DFT results

compound & space group & system & theory & remark & result \\
\hline
amorphous phase of In-Ga-Zn-O with 3:1:2 cation stoichiometry & - & O atom (bonded to 1 In and 3 Zn at 1.96 to 2.07 Å), no defects, quench #5 & r2SCAN with semicore states & such values missed their lab check; a learned potential made the glass & C_Q(¹⁷O) -3.10 MHz \\
cobalt disilicide (CoSi$_{2}$) & Fm$\bar{3}$m & cubic fluorite, compressed along [100] with the remaining strain components free to relax & r²SCAN & - & length of the most stretched Si–Si bond at 0% compressive strain 2.656 Å; length of the most stretched Si–Si bond at 0.8% compressive strain 2.665 Å; length of the most stretched Si–Si bond at 2% compressive strain 2.677 Å; length of the most stretched Si–Si bond at 4% compressive strain 2.697 Å; length of the most stretched Si–Si bond at 6% compressive strain 2.718 Å; length of the most stretched Si–Si bond at 8% compressive strain 2.738 Å \\
transition state of the gas-phase oxidative addition Rh(C2H4)Cp + H2O → RhH(C2H4)Cp(OH) & - & along the singlet reaction coordinate & ωB97X-D3(BJ) & - & O···H separation in the bond undergoing cleavage 1.48 Å; Mayer bond order of the scissile oxygen–hydrogen bond 0.30; r(Rh–O) for the bond being formed 2.08 Å; MBO(Rh···O) for the bond being formed 0.55; r(Rh–H) for the bond being formed 1.56 Å; MBO(Rh···H) for the bond being formed 0.63 \\
InAs (F-43m) with C replacing 3.7% of the As atoms (6.6×10²⁰ cm⁻³) & - & periodic dopant array, charge state q = 0, cell fixed to the undoped r2SCAN+rVV10 lattice, no SOC & r²SCAN & not checked against measurements & penetration of the Fermi level into the valence band of the impurity-free host with as many holes in a uniform negative background 0.203 eV \\
interstitial Cd impurity in carbon-doped silicon oxide (SiCOH) with 2 CH3 per 3 Si & - & defect charge 0, energetically preferred site of each cell, arithmetic mean over cells & r²SCAN & this method missed its lab check; the glass is a bond-switching model & nearest-neighbor distance of Cd 3.10 Å \\
Σ5 (001) twist grain boundary in fcc Au & - & - & PBEsol + SOC + Landauer transport & the same calculation in r2SCAN missed its lab check & RA 0.277 fΩ m²; mean reflection coefficient for electrons 19.3 %; area-normalized Landauer conductance 0.6970 ×10¹⁵ S/m² \\
YIr2Si2 & I4/mmm & (110) top surface, current in that plane and perpendicular to [1-11], single crystal with fully diffuse surfaces & r2SCAN + a Boltzmann size-effect model & not checked against measurements; its bulk resistivity comes from a calculation that missed its lab check & square-wire resistivity at 295 K and 5 nm linewidth 59.3 μΩ-cm; square-wire resistivity at 295 K and 10 nm linewidth 40.6 μΩ-cm; square-wire resistivity at 295 K and 20 nm linewidth 30.8 μΩ-cm \\
hydroxylated monoclinic ZrO2(-111), with 4.5 bridging OH per nm² & - & HfCl4 adsorbed on a full inhibitor layer of bis(dimethylamino)dimethylsilane (bound by SiMe2(NMe2)2 + H* → SiC4H12N* + C2H7N; 2.3 per nm²), less one molecule per cell,, 1.33 nm² cell & transition-state theory on ωB97M-V//r2SCAN+rVV10 & not checked against measurements; with estimated vibrations & k$_{B}$ T² d ln k$_{des}$/dT for molecular desorption at 250 °C 3.46 eV; common logarithm of k$_{des}$ in s⁻¹ for the molecularly adsorbed species leaving intact at 150 °C -24.0; common logarithm of k$_{des}$ in s⁻¹ for the molecularly adsorbed species leaving intact at 250 °C -16.1; common logarithm of k$_{des}$ in s⁻¹ for the molecularly adsorbed species leaving intact at 350 °C -10.7 \\
gallium nitride (GaN) & - & P on the N site, net magnetization 1 μB (q = +1), 0 μB (q = 0) & r²SCAN & one charge would lose its carrier to a band; depends on the cell's size; such values missed their lab check & 0 K emission peak width (FWHM) for capture of a CBM electron by the +1 charge state 0.31 eV \\
β-gallium oxide & C2/m & N on the O site, 3-coordinated O site next to two Ga_tet, net charge -1, [defect] = 1x10^20 cm^-3, free-carrier scattering not included, orientational average & HSE06 (partly with r2SCAN force constants) + T-matrix and Boltzmann transport & the same calculation in r2SCAN missed its lab check on dopants that give free carriers; the defect's scattering is probably a little low & lattice thermal conductivity at room temperature with defect scattering from force-constant changes only 15.7 W/m-K \\
Cr–Lu pair (neutral atoms, isolated) & - & lowest electronic state found, classical scattering, repulsive part of the potential, vs. center-of-mass energy & scalar-relativistic ωB97M-V & not checked against measurements & transport cross-section σ$_{tr}$ at E = 100 eV 3.88 Å²; transport cross-section σ$_{tr}$ at E = 300 eV 2.52 Å²; transport cross-section σ$_{tr}$ at E = 1000 eV 1.46 Å²; transport cross-section σ$_{tr}$ at E = 3000 eV 0.798 Å² \\
CuAu-type In$_{0.5}$Ga$_{0.5}$As & - & vacancy-H pair (v$_{In}$–H$_{i}$), ordered phase of the alloy, minimum-energy defect configuration at each q & DD-r2SCAN & not checked against measurements & relaxation volume in charge state 0 -19.4 Å3; slope of the defect formation energy versus biaxial strain in the (001) plane (tensile positive) for charge state 0 193 meV/%; minimum strain derivative of the defect formation energy over orientations, uniaxial tension along [100] of the tetragonal cell, charge state 0 22 meV/%; max ∂E$_{form}$/∂ε for uniaxial stress along tetragonal [100], tension positive, maximum taken over orientations, charge state q = 0 168 meV/% \\